First-principles data

scalar-relativistic PBE0 run on C–Zn pair (neutral atoms, isolated), ΔE = E_pair − ΣE_atom, lowest electronic state identified (remark: not checked against measurements) finished: energy relative to the separated atoms at R = 0.4 Å = 734.3 eV, energy relative to the separated atoms at R = 0.45 Å = 528.1 eV, energy relative to the separated atoms at R = 0.5 Å = 377.1 eV, energy relative to the separated atoms at R = 0.6 Å = 200.5 eV, energy relative to the separated atoms at R = 0.7 Å = 114.2 eV, energy relative to the separated atoms at R = 0.8 Å = 68.93 eV
scalar-relativistic MP2 run on an isolated pair of neutral Tc and Ir atoms, lowest electronic state found, relative to the separate atoms (remark: not checked against measurements; lacks spin-orbit coupling, which matters here; less sure, as one determinant describes the pair poorly; far from CCSD(T), as second order isn't enough) finished: energy relative to the separated atoms at R = 1.8 Å = -3.223 eV
scalar-relativistic CCSD(T) run on an isolated pair of neutral N and Mn atoms, lowest electronic state found, relative to the separate atoms (remark: not checked against measurements) finished: energy relative to the separated atoms at R = 0.4 Å = 734.1 eV, energy relative to the separated atoms at R = 0.45 Å = 533.7 eV, energy relative to the separated atoms at R = 0.5 Å = 386.9 eV, energy relative to the separated atoms at R = 0.6 Å = 202.5 eV, energy relative to the separated atoms at R = 0.7 Å = 106.6 eV, energy relative to the separated atoms at R = 0.8 Å = 57.23 eV
scalar-relativistic Hartree-Fock run on Na–Y pair (neutral atoms, isolated), ΔE = E_pair − ΣE_atom, lowest electronic state identified (remark: not checked against measurements) finished: energy relative to the separated atoms at R = 1.1 Å = 60.20 eV, energy relative to the separated atoms at R = 1.2 Å = 42.88 eV, energy relative to the separated atoms at R = 1.3 Å = 30.61 eV, energy relative to the separated atoms at R = 1.4 Å = 21.89 eV, energy relative to the separated atoms at R = 1.5 Å = 15.77 eV, energy relative to the separated atoms at R = 1.6 Å = 11.30 eV